Simulation summary

LaRh3Pt2 (P6/mmm) | DFT-r2SCAN | states at Fermi level with spin-orbit coupling: 0.77 per eV per atom | cohesive energy with spin-orbit coupling: 5.55 eV/atom
Y5Mn2Bi (I4/mcm) | DFT-r2SCAN | states at Fermi level with spin-orbit coupling: 0.81 per eV per atom
SSc₂Te (P6₃/mmc) | DFT-r2SCAN | states at Fermi level with spin-orbit coupling: 0.31 per eV per atom
LaAu4Ga (Cmcm) | DFT-r2SCAN | states at Fermi level with spin-orbit coupling: 0.42 per eV per atom
CeK₂Se₄Tl (P2/m) | r²SCAN+rVV10 | states at Fermi level with spin-orbit coupling: 0.77 per eV per atom
GaPt₅ (Cmmm) | DFT-r2SCAN | states at Fermi level with spin-orbit coupling: 0.84 per eV per atom
Au₈Ge₂Mg (C2/m) | DFT-r2SCAN | states at Fermi level with spin-orbit coupling: 0.33 per eV per atom
Na₅O₆Po (C2/m) | DFT-r2SCAN | states at Fermi level with spin-orbit coupling: 0.50 per eV per atom
CuPt-ordered InGaSb2 (R3m) | r²SCAN+rVV10 | states at Fermi level with spin-orbit coupling: 0.00 per eV per atom
NiPt2Zn (I4/mmm) | DFT-r2SCAN | states at Fermi level with spin-orbit coupling: 0.64 per eV per atom | cohesive energy with spin-orbit coupling: 4.44 eV/atom
Ru₄Sn₆Sr (I4̄2m) | DFT-r2SCAN | states at Fermi level with spin-orbit coupling: 0.57 per eV per atom
AuTiZn (P6₃/mmc) | DFT-r2SCAN | states at Fermi level with spin-orbit coupling: 0.53 per eV per atom
Nb₅PtRh₄ (P4/mmm) | DFT-r2SCAN | states at Fermi level with spin-orbit coupling: 0.80 per eV per atom | cohesive energy with spin-orbit coupling: 6.29 eV/atom
Al₈Ir₄V₃ (Pm3̄m) | DFT-r2SCAN | states at Fermi level with spin-orbit coupling: 0.52 per eV per atom | cohesive energy with spin-orbit coupling: 5.33 eV/atom
Mg4Au5Al (P4/mmm) | DFT-r2SCAN | states at Fermi level with spin-orbit coupling: 0.25 per eV per atom
AgAuScZn (F4̄3m) | DFT-r2SCAN | states at Fermi level with spin-orbit coupling: 0.49 per eV per atom